First-principles data

r2SCAN+rVV10 run on AlN(0001) with 75% F coverage relative to the top-layer Al sites, surface F atom (bonded to Al, and to B of the adsorbate; level with the adsorbate-free surface's top heavy atom) beside intact adsorbed BCl3, adsorbate coverage of 1.00 per nm² (remark: the slab has an unscreened polarization field; a bond of the surface opens) finished: F-Al bond distance = 1.84 Å, fluorine–boron bond distance to the adsorbate = 1.46 Å
PBEsol on HSE06 geometries run on wurtzite GaN [P63mc], As on N's site next to Mn on Ga's site, charge +1, spin 3/2, about Cs symmetry, nucleus: Ga with 4 N at 1.94 to 1.99 Å, 3.19 Å from the atom with the most spin, mean of 2 alike (remark: the isotropic part lacks core polarization) finished: Fermi contact term for ⁶⁹Ga = 13.9 MHz, dipolar hyperfine coupling T(⁶⁹Ga) (A∥ = A_iso + 2T) = 0.76 MHz
r2SCAN with semicore states run on a-InGaO (In:Ga = 1:1), Ga atom (bonded to 4 O at 1.82 to 1.84 Å), melt-quench model no. 6, without defects (remark: such values missed their lab check; a learned potential made the glass) finished: ⁷¹Ga QCC (C_Q) = 11.9 MHz
r2SCAN+rVV10 run on α-cristobalite SiO₂(101) surface with 4.9 single silanol groups per nm², band of the O-H stretch of weakly hydrogen-bonded OH bonded to Si (the lower in wavenumber of 2 such; 2 modes per cell) at the reacting site before the step Mo(CO)6 → Mo(CO)5* + CO, in-plane cell area of 1.6 nm² (remark: such values missed their lab check in r2SCAN+rVV10) finished: intensity-weighted mean harmonic frequency = 3697 cm-1, harmonic frequency of the deuterated isotopologue (D replacing H) = 2693 cm-1
LDA on r2SCAN+rVV10 geometries run on short-circuited Ru(0001)/ZrO₂(111)/Ru(0001) capacitor with a polar Pca2_1 film, 6 cation planes thick, hcp Ru strained to fit the film, abrupt single-domain model, polarization counted from cubic fluorite, with 1 O removed for each outermost cation at its top interface, polarized away from the top interface (remark: not checked against measurements; includes any change in the interface's reconstruction) finished: uncorrected oxygen removal energy at the stoichiometric interface with respect to O₂ at 0 K = 4.27 eV per O removed
HSE06 run on HfZrO₄ (hafnium zirconate) [Pc], Sr(Hf)–Mg(Hf) complex, polar orthorhombic phase, Hf and Zr in alternate (001) planes, charge -1, spin 1/2, about C1 symmetry, nucleus: Hf with 7 O at 2.05 to 2.27 Å, 4.56 Å from the atom with the most spin (remark: this charge is never the stable one; the isotropic part lacks core polarization) finished: ¹⁷⁷Hf Fermi contact hyperfine interaction = 0.64 MHz, dipolar ¹⁷⁷Hf hyperfine coupling constant T (A∥ = a_iso + 2T) = 0.20 MHz
HSE06 run on 4H-SiC [P63mc], Cl on C's site next to vanadium (V, which isn't a vacancy) on Si's site, 4H polytype, charge +1, spin 3/2, on the quasi-cubic site of C and the quasi-cubic site of Si, about Cs symmetry, nucleus: V with 4 C at 1.98 to 2.43 Å and 1 Cl at 2.35 Å, part of the defect and with the most spin finished: Voronoi atomic spin population ρ = 1.817 electrons, s-orbital spin population in the atom's PAW sphere = 0.014 electrons, l = 1 component of the spin population in the atom's PAW sphere = 0.005 electrons, d-projected spin magnetization within the atom's PAW sphere = 1.745 electrons
r2SCAN+rVV10 in VASP run on a 4-atom Bi cluster on a free monolayer of MoS2, with one top S in 16 missing, lowest form found, unreacted with the surface (remark: this method missed its lab check) finished: cluster binding energy per atom with respect to atoms in vacuum (> 0 if bound) = 2.26 eV
r2SCAN+rVV10 run on short-circuited TiN(111)/Hf₀.₅Zr₀.₅O₂(100)/TiN(111) heterostructure with N-terminated TiN and with Hf₀.₅Zr₀.₅O₂ in the tetragonal P42/nmc phase, 8 cation planes thick, ordered alloy, clamped to the polar phase's lattice, pseudocubic indices, fourfold axis in the plane along the polar phase's long axis, rock-salt TiN strained to fit the film, abrupt single-domain model, at the wider of its two interfaces (remark: not checked against measurements; the film didn't stay uniform, so its phase and any polarization are only the starting ones; an electrode reconstructed; the film reconstructed here) finished: interlayer spacing between the last cation layer of the film and the first electrode layer = 3.24 Å, out-of-plane buckling of the electrode's atomic layer adjacent to the film = 0.31 Å, total Bader charge in the interface-side half of the electrode slab = 0.16 e/nm², average net charge on the film's outermost oxygen atoms from Bader analysis = -1.28 e, maximum O–cation rumpling at the film's termination (positive for O outward) = 0.85 Å
RPBE at r2SCAN's lattice run on monoclinic zirconium(IV) oxide [P2₁/c], Si(Zr)–C(O) complex, charge +3, at a 3-fold site of O, C1 symmetry, local vibrational mode: the 3rd highest of 3 (remark: its lab check passed, but had no case like this; may lie within the host's longitudinal optical band) finished: harmonic vibrational wavenumber = 804 cm-1
r2SCAN+rVV10 run on low-k organosilicate glass (SiCOH) with a 1:3 CH3:Si ratio (Si₃₀C₁₀O₅₅H₃₀ supercell), reaction Si-CH3 + H2S → Si-SH + CH4 of one molecule with one Si-CH3 bond, initial state with the molecule next to the bond, one site chosen for a low-lying TS, bond length 1.84 Å, attacked Si neighbors: 3 O + 1 C, leaving C neighbors: 3 H + 1 Si, angles to the bond: 109°, 111°, 112° (remark: the glass is a bond-switching model) finished: Bader charge on the attacked Si atom = 3.16 e, Bader charge on the leaving C atom = -0.79 e, Bader charge of the molecule-derived S = 0.05 e, Bader effective charge of the H atom that undergoes transfer = -0.02 e
harmonic transition-state theory on optB88-vdW//rev-vdW-DF2 run on reaction Ir(EtCp)(cod)* → Ir(cyclo[CCH2CH2CHCHCH2CH2CH])(EtCp)* + H* on Ir(211) precovered with 7.7 NH per nm², 1.82 nm² cell, cod: 1,5-cyclooctadiene (remark: the same calculation in rev-vdW-DF2 missed its lab check on clean surfaces' barriers; an adsorbed state may be short-lived; may be too fast, as any rise to the separated fragments isn't counted) finished: base-10 logarithm of the forward reaction rate constant in s⁻¹ at 200 °C = 3.5, base-10 logarithm of the forward reaction rate constant in s⁻¹ at 300 °C = 5.1, base-10 logarithm of the forward reaction rate constant in s⁻¹ at 400 °C = 6.3
HSE06 run on diamond cubic elemental silicon [Fd3̄m], V(Si)–Bi(Si) complex, charge +1, spin 1, about Cs symmetry, nucleus: Si with 3 Si at 2.34 to 2.37 Å and 1 Bi at 2.77 Å, 4.52 Å from the atom with the most spin (remark: the ground state is unsure) finished: Voronoi atomic spin population ρ = 0.026 electrons, s-orbital spin population in the atom's PAW sphere = 0.001 electrons, l = 1 component of the spin population in the atom's PAW sphere = 0.009 electrons
transition-state theory with Eckart tunneling on PW6B95-D3(BJ)//ωB97X-D3(BJ) run on bimolecular gas-phase exchange Sn(CH₃)₄ + BH₃ → SnH(CH₃)₃ + BH₂CH₃ (remark: not checked against measurements) finished: log10 of the high-pressure-limit rate constant (cm³ molecule⁻¹ s⁻¹) at 100 °C = -14.8, log10 of the high-pressure-limit rate constant (cm³ molecule⁻¹ s⁻¹) at 200 °C = -14.3, log10 of the high-pressure-limit rate constant (cm³ molecule⁻¹ s⁻¹) at 300 °C = -14.0, log10 of the high-pressure-limit rate constant (cm³ molecule⁻¹ s⁻¹) at 400 °C = -13.7
harmonic transition-state theory on r2SCAN+rVV10//rev-vdW-DF2 run on decomposition of surface-bound NH₃ to surface-bound NH₂ and H on Mo(321) with 14.4 coadsorbed NH per nm², in-plane cell area 1.11 nm² (remark: the same calculation in rev-vdW-DF2 missed its lab check on clean surfaces' barriers; the search may have missed a lower arrangement of the layer) finished: base-10 logarithm of the forward reaction rate constant in s⁻¹ at 200 °C = 9.2, base-10 logarithm of the forward reaction rate constant in s⁻¹ at 300 °C = 9.8, base-10 logarithm of the forward reaction rate constant in s⁻¹ at 400 °C = 10.1, 300 °C reverse rate constant per site at unit coverages, log10(k/s⁻¹) = -3.4
r2SCAN+rVV10 run on initially bare InP(110), after adsorbing 1.4 Cl per nm², 1.47 nm² cell (remark: a rebuilt layer, which a real surface needn't reach) finished: Bader charge before modification (mean), lifted surface In bonded to 2 added Cl = 0.87 e, Bader charge after modification (mean), lifted surface In bonded to 2 added Cl = 1.26 e, average length of the intact In–P back bonds before surface modification (lifted surface In bonded to 2 added Cl) = 2.509 Å, average post-modification In–P bond distance over the unbroken backbonds of lifted surface In coordinated to 2 added Cl = 2.590 Å
r2SCAN run on amorphous oxide with a metal composition of In:Ga:Zn = 3:2:1, O atom (bonded to 3 In, 1 Ga and 1 Zn; 2.83 Å from the defect) at an O vacancy (charge +2; the missing O was bonded to 1 In, 1 Ga and 1 Zn; nearest metals In at 2.2 Å, Ga at 2.5 Å, Zn at 2.7 Å, Zn at 2.7 Å and In at 3.5 Å) (remark: not checked against measurements; a learned potential made the glass; without the cell's charged background, about 0.2 eV higher per unit of positive charge; with the core hole its sign may differ) finished: ΔEB(O 1s, initial state) with respect to the pristine-film O average = 0.79 eV, change in the atom's initial-state O 1s binding energy on introducing the defect = 0.29 eV
r2SCAN run on rutile GeO₂ (P42/mnm) with Mo/(Mo+Ge) = 4.17% (1.5×10²¹ cm⁻³), neutral dopants on a regular lattice, r2SCAN cell of the dopant-free crystal, SOC off (remark: not checked against measurements) finished: theoretical mean energy of the 2nd-lowest spin-majority impurity band within the band gap above the VB edge = 2.01 eV, theoretical bottom of the second majority-spin impurity band from the bottom of the gap, above the valence-band edge = 1.98 eV, theoretical top of the second-lowest majority-spin impurity band in the band gap, measured from the valence-band maximum = 2.04 eV, filling fraction of the second-lowest in-gap impurity band in the majority-spin channel = 100 %, localisation on Mo of the next-to-lowest majority-spin impurity band in the gap = 69 %, percentage of the second-lowest-energy majority-spin dopant-induced gap band residing on atoms next to molybdenum = 21 %
r2SCAN run on C on Ga's site near the interface of Al2O3 on GaN(0001), 1.3 Å into the GaN from interface 1, the Ga face, (0001), of GaN against Al2O3 (remark: one site in one model; the same calculation in HSE06 missed its lab check) finished: ε(+1/0) − E_VBM, GaN = 2.04 eV
r2SCAN run on O vacancy with added S near the amorphous ZrO₂/amorphous Al₂O₃ interface, 0.1 Å into the a-Al₂O₃ from interface 1 (remark: one site in one model; not checked against measurements) finished: binding energy of S relative to a free S atom (positive if bound), charge state +1 before and after binding = 3.69 eV, binding energy of S relative to a free S atom (positive if bound), charge state 0 before and after binding = 5.30 eV, energy released on binding a free S atom, with the Fermi level at the conduction-band minimum of amorphous ZrO₂ = 5.30 eV
HSE06 run on LiNbO3-type lithium metatantalate, Ni(Ta) defect (remark: a further charge may be stable; this method missed its lab check) finished: minimum stable charge state = -3 e
RPBE on r2SCAN geometries run on trigonal Ni₂Al₃ [P3̄m1], Os impurity, Δμi ≤ 0 and vacancy E_f ≥ 0 as the only bounds on the rich limits, no limits from other compounds (remark: the same calculation in r2SCAN missed its lab check) finished: equilibrium activation energy for diffusion by the Ni vacancy mechanism, relative to its most stable site (Ni-rich limit) = 4.63 eV, equilibrium Ea for Ni-vacancy-assisted diffusion from the ground-state site, Al-rich = 3.14 eV
DD-PBE0 on HSE06 geometries run on wurtzite ZnO [P63mc], Cu on Zn's site next to In on Zn's site, charge +1, spin 1/2, about C1 symmetry, nucleus: Cu with 4 O at 1.91 to 2.14 Å, part of the defect and with the most spin (remark: not checked against measurements) finished: nuclear quadrupole coupling constant e²qQ/h of ⁶³Cu = 124 MHz
DD-r2SCAN run on m-hafnium(IV) oxide, Si(Hf)–Si(Hf) complex, spin-polarized, total moment 0 μB at charge state 0 and 1 μB at charge state -1 (remark: one charge is never the lowest (negative U)) finished: ΔQ (0/-1) = 6.61 amu^½ Å, maximum ionic displacement between the 0 and -1 charge states = 0.81 Å